Calculations on MgPdF$_{6}$(01-12)/4H SiC(11-20) with r2SCAN+rVV10 with HSE06 band edges yield a ΔE$_{v}$ (MgPdF$_{6}$ relative to SiC) of -2.47 eV and a ΔE$_{c}$ (MgPdF$_{6}$ relative to SiC) of -1.38 eV. With r2SCAN+rVV10, we obtain for Sr$_{2}$Si(001) on top of trigonal SiO$_{2}$(10-10) a shortest interatomic distance across the interface of 2.28 Å. With r2SCAN+rVV10, we obtain for I4/mmm RbAgO(100) on Fd-3m CoAl2O4(111) a separation work of 0.900 J/m², a shortest interatomic distance across the interface of 1.88 Å and a dipole-induced potential shift at the interface of -2.09 eV. With a dielectric-dependent hybrid with spin–orbit coupling, we obtain for β-Ga2O3/β-Al1.5Ga0.5O3 on β-Al0.5Ga1.5O3(−201) a ΔE$_{c}$ (β-Al$_{1.5}$Ga$_{0.5}$O$_{3}$ relative to β-Ga$_{2}$O$_{3}$) of 1.24 eV, a calculated bandgap of β-Ga$_{2}$O$_{3}$ of 5.16 eV and a calculated bandgap of β-Al$_{1.5}$Ga$_{0.5}$O$_{3}$ of 6.79 eV. With r2SCAN+rVV10 with HSE06 band edges, we obtain for MgTe$_{2}$(100)/Bi$_{2}$Se$_{3}$(0001) a ΔE$_{v}$ (MgTe$_{2}$ relative to Bi$_{2}$Se$_{3}$) of 0.287 eV and a ΔE$_{c}$ (MgTe$_{2}$ relative to Bi$_{2}$Se$_{3}$) of 1.81 eV. Calculations on P42/mnm GeO2(100) on F-43m GaN(100) with r2SCAN+rVV10 yield a separation work of 3.36 J/m², a shortest interatomic distance across the interface of 1.82 Å and a dipole-induced potential shift at the interface of -1.04 eV. With r2SCAN+rVV10, we obtain for In(101) on top of rhombohedral Ga$_{2}$O$_{3}$(0001) a shortest interatomic distance across the interface of 2.38 Å and a dipole-induced potential shift at the interface of -0.300 eV. With DFT (r2SCAN), we obtain for β1-Ni$_{3}$Si a bulk modulus B of 241 GPa. With DFT (r2SCAN), we obtain for V$_{3}$CrB$_{2}$ in Amm2, orthorhombic (partner: MgO(001), face: (0 0 1)) a W$_{ad}$ on MgO(001) (r2SCAN) of 2.37 J/m² and a W$_{ad}$/W$_{coh}$ on MgO(001) (r2SCAN) of 0.38. Calculations on SrTa$_{2}$O$_{6}$(100) on top of orthorhombic CaSnO$_{3}$(001) with r2SCAN+rVV10 yield a separation work of 2.61 J/m², a shortest interatomic distance across the interface of 2.05 Å and a dipole-induced potential shift at the interface of 0.317 eV. Calculations on NdCd(110) on top of AlGaN$_{2}$(100) [wurtzite (11-20)] with r2SCAN+rVV10 (remark: this method failed a lab check: work of separation) yield a separation work of 2.01 J/m². Calculations on P3221 SiO2(10-11) on Pmc21 ScAlN2(010) [wurtzite (10-10)], fit 4 with r2SCAN+rVV10 yield a separation work of 1.86 J/m², a shortest interatomic distance across the interface of 1.71 Å and a dipole-induced potential shift at the interface of 1.64 eV. With r2SCAN+rVV10 with HSE06 band edges, we obtain for Pm-3m TmAu(110) on P42/mnm SnO2(110) (remark: this method failed a lab check: a barrier's change between two metals on one substrate; 4f levels left out) an n-type Schottky barrier of -0.520 eV and a p-type Schottky barrier of 3.37 eV. Calculations on tetragonal GeO$_{2}$(110) on top of AgAlO$_{2}$(10-10) with r2SCAN+rVV10 yield a separation work of 0.467 J/m², a shortest interatomic distance across the interface of 2.48 Å and a dipole-induced potential shift at the interface of -0.0158 eV. Calculations on YAlO$_{3}$(100) on top of cubic CdS(110) with r2SCAN+rVV10 yield a separation work of 0.659 J/m², a shortest interatomic distance across the interface of 2.21 Å and a dipole-induced potential shift at the interface of -0.589 eV. Calculations on TiC(100) on top of KCl(100) with r2SCAN+rVV10 yield a shortest interatomic distance across the interface of 2.95 Å and a dipole-induced potential shift at the interface of 1.30 eV.